Computed values

formula  space group  case  experiment  theory  result
Cs9AuO  Cmmm  -  -  r2SCAN  density 2.58 g/cm³; energy above competing phases 55 meV/atom; cohesive energy 1.47 eV/atom; states at Fermi level 0.73 per eV per atom
GaCrF6  P312  -  -  r2SCAN+U, from the elastic constants  longitudinal sound speed of a polycrystal 6.08 km/s; shear sound speed of a polycrystal 3.56 km/s; Debye temperature from the elastic constants 523 K
LiBO2  C2/m  -  -  HSE06, on the structure from r2SCAN, of the electrons alone, at long wavelengths  birefringence in HSE06 0.153; refractive index in HSE06 1.574
Li5BaYCdBi2Sb2  P3m1  temperature: 600, bands: hse06, carriers: electrons, doping: 19  -  perturbation theory (r2SCAN)  electronic permittivity, as AMSET was given it 13.8
GaAl2Si2As3  R3m  -  -  HSE06  complexity factor of the electrons in HSE06 8.4; electron mass in HSE06, in the lightest direction 0.30 mₑ; electron mass in HSE06, in the heaviest direction 0.64 mₑ; least vertical distance from the electrons' band to the next, near its edge, in HSE06 0.27 eV; assured complexity factor of the electrons in HSE06 8.4; assured density-of-states mass of the electrons in HSE06 1.49 mₑ
Ba3BiN  R-3m  -  -  r2SCAN+rVV10  magnetic moment 0.00 μB/atom
TlAgZn2As2S6  I-42m  -  -  r2SCAN  magnetic moment 0.00 μB/atom
AgScSe2  R3m  -  AgScSe2 (orthorhombic, AgErSe2 type, P212121): density 5.33 g/cm³ (X-ray density)  r2SCAN  density 5.42 g/cm³; energy above competing phases 8 meV/atom; cohesive energy 4.26 eV/atom
C2F6  R-3  -  -  r2SCAN+rVV10  shear modulus 6 GPa; Young's modulus 16 GPa
SbPo2Te2  R-3m  (01-15) surface  -  r2SCAN+rVV10  work function 4.39 eV
NO2F  Aea2  -  -  HSE06  calculated band gap 6.74 eV
Hf8Ti3Ta5Al12  Cmm2  -  -  r2SCAN  magnetic moment 0.00 μB/atom
Si27As4  I-43m  -  -  r2SCANh  calculated least direct gap 1.22 eV; density 2.76 g/cm³; energy above competing phases 24 meV/atom
Cs2Hg3NiO6  R-3  -  -  r2SCAN+U  calculated least direct gap 1.65 eV
BiCu2O4  P2/m  -  -  r2SCAN+U with the gap of HSE06, with independent particles  film's extinction coefficient k at 193 nm 0.93; film's refractive index n at 193 nm 1.96
MgZnGe3Te5  R3m  -  -  r2SCAN+rVV10  volume 28.6 Å³/atom
Pt2InSbSe2  P21  -  -  r2SCAN  density 10.30 g/cm³; energy above competing phases -9 meV/atom; cohesive energy 4.12 eV/atom; states at Fermi level 0.10 per eV per atom
Ti3CN2  C2/m  -  -  r2SCAN  formation energy -1.66 eV/atom
Na2SnGeI3Br3  R3  (11-23) surface  -  r2SCAN+rVV10  surface energy 0.20 J/m2
Nb3V3O8  P21  -  -  r2SCAN+U  volume 11.3 Å³/atom
AlRhO3  R3c  -  -  DD-RSH-CAM with spin-orbit coupling  calculated band gap 4.41 eV
Hf3Ta7C6  Pm  -  -  r2SCAN  magnetic moment 0.00 μB/atom
ZnGeO3  Pca21  -  -  HSE06  calculated band gap 3.77 eV
LiNiO2  I-4m2  -  -  r2SCAN+U  largest atomic moment 0.96 μB; magnetisation 0.00 T; lead of parallel spins over the best other order -45 meV per magnetic atom